transition-state theory on rev-vdW-DF2//r2SCAN+rVV10 (no better than guessing on published processes) predicts that the initial uptake of SiH2I2 after the inhibitor (dimethylamino)trimethylsilane (100 Pa; a full layer wherever it stays) on Si(100)-(2×1), with one H on each dimer atom versus methylated amorphous SiO2 (a model of SiOCH), with 2.8 Si-CH3 and 1.4 OH per nm² (P_prec = 10 Pa) (remark: this method missed its lab check on sticking probabilities; first steps on ideal surfaces, not a film's selectivity; one patch of a glass that a learned potential made; the limits are for a further step that takes 1 s or no time; the slab may have a lower form; this approach missed its lab check on selectivity; uptake on H-terminated Si is rough; uptake on SiOCH may be too low) has a lower limit on log10 of the uptake rate on H-terminated Si normalized to that on SiOCH at 250 °C of -1.4, a lower limit on log10 of the uptake rate on H-terminated Si normalized to that on SiOCH at 400 °C of -0.8, a lower limit on log10 of the uptake rate on H-terminated Si normalized to that on SiOCH at 550 °C of -0.5, an upper limit of log10 selectivity (ratio of uptake rates) for H-terminated Si over SiOCH at 250 °C of 0.4, an upper limit of log10 selectivity (ratio of uptake rates) for H-terminated Si over SiOCH at 400 °C of 0.6 and an upper limit of log10 selectivity (ratio of uptake rates) for H-terminated Si over SiOCH at 550 °C of 0.7.